DFT results

PBEsol run on Ti4Fe (space group I4/m), +1.6% biaxial strain in the (001) plane finished: min. optical phonon freq. at Γ (imag. as negative) = 93.03 cm⁻¹
GAM run on gamma-TiAl (space group P4/mmm, No. 123) finished: min. optical phonon freq. at Γ (imag. as negative) = 296.8 cm⁻¹